Calculated properties

Lu6Ta3C8 (lutetium tantalum carbide) [P-31m], helium at an interstitial site (He_{i}) | DFT-r2SCAN (remark: in a cell of 17 atoms) | E_b of one added He atom: -1.06 eV | change in cell volume induced by one extra helium atom: 2.9 Å^3
Ga2W6N9 [P-62m], interstitial He | DFT-r2SCAN | E_b of one added He atom: -0.08 eV | change in cell volume induced by one extra helium atom: 0.4 Å^3 | change in total magnetic moment of the cell on adding one He atom: 0.00 μB
YNb3O6 (yttrium niobium oxide) [P6322], helium at an interstitial site (He_{i}) | DFT-r2SCAN | E_b of one added He atom: -0.48 eV | change in cell volume induced by one extra helium atom: 2.2 Å^3 | change in total magnetic moment of the cell on adding one He atom: 0.00 μB
ScWN3 (scandium tungsten nitride) [I4/m], helium at an interstitial site (He_{i}) | DFT-r2SCAN (remark: in a cell of 40 atoms) | E_b of one added He atom: -0.13 eV | change in cell volume induced by one extra helium atom: 0.8 Å^3
Sc2HfIr intermetallic [Cmcm], helium at an interstitial site (He_{i}) | DFT-r2SCAN (remark: in a cell of 16 atoms) | E_b of one added He atom: -1.88 eV | change in cell volume induced by one extra helium atom: 7.1 Å^3
Sc4Hf4SnC6 (scandium hafnium tin carbide) [P2/m], helium at an interstitial site (He_{i}) | DFT-r2SCAN | E_b of one added He atom: -0.42 eV | change in cell volume induced by one extra helium atom: 2.9 Å^3 | change in total magnetic moment of the cell on adding one He atom: 0.00 μB
half-Heusler ZrIrSb, helium at an interstitial site (He_{i}) | DFT-r2SCAN (remark: in a cell of 12 atoms) | E_b of one added He atom: -0.97 eV | change in cell volume induced by one extra helium atom: 2.5 Å^3
FeNiP6 (iron nickel phosphide) [C2/m], helium at an interstitial site (He_{i}) | DFT-r2SCAN (remark: in a cell of 16 atoms) | E_b of one added He atom: -0.23 eV | change in cell volume induced by one extra helium atom: 1.2 Å^3
Gd3Al5O12 [Ia-3d], interstitial He | DFT-r2SCAN | E_b of one added He atom: -1.58 eV | change in cell volume induced by one extra helium atom: 3.4 Å^3 | change in total magnetic moment of the cell on adding one He atom: 0.00 μB
Hf2S (hafnium sulfide) [P63/mmc], helium at an interstitial site (He_{i}) | DFT-r2SCAN | E_b of one added He atom: -2.99 eV | change in cell volume induced by one extra helium atom: 6.6 Å^3 | change in total magnetic moment of the cell on adding one He atom: 0.00 μB
Lu2N [P-6m2], interstitial He | DFT-r2SCAN | E_b of one added He atom: -1.93 eV | change in cell volume induced by one extra helium atom: 1.8 Å^3 | change in total magnetic moment of the cell on adding one He atom: -0.93 μB
ScIrAl4GeSi [R3m], helium at an interstitial site (He_{i}) | DFT-r2SCAN | E_b of one added He atom: -1.19 eV | change in cell volume induced by one extra helium atom: 4.0 Å^3 | change in total magnetic moment of the cell on adding one He atom: 0.00 μB
V3S4 (vanadium sulfide) [P63/m], helium at an interstitial site (He_{i}) | DFT-r2SCAN | E_b of one added He atom: -0.02 eV | change in cell volume induced by one extra helium atom: 0.7 Å^3 | change in total magnetic moment of the cell on adding one He atom: 0.00 μB
ordered Hf0.2Zr0.8N [I4/m], helium at an interstitial site (He_{i}) | DFT-r2SCAN | E_b of one added He atom: -3.96 eV | change in cell volume induced by one extra helium atom: 5.2 Å^3 | change in total magnetic moment of the cell on adding one He atom: 0.00 μB
Na2Pd3Pt3GeSi3 [Cm], helium at an interstitial site (He_{i}) | DFT-r2SCAN (remark: in a cell of 12 atoms) | E_b of one added He atom: -0.76 eV | change in cell volume induced by one extra helium atom: 3.2 Å^3
Hf(CN2)2 [C2/c], helium at an interstitial site (He_{i}) | DFT-r2SCAN (remark: in a cell of 14 atoms) | E_b of one added He atom: -0.01 eV | change in cell volume induced by one extra helium atom: 3.9 Å^3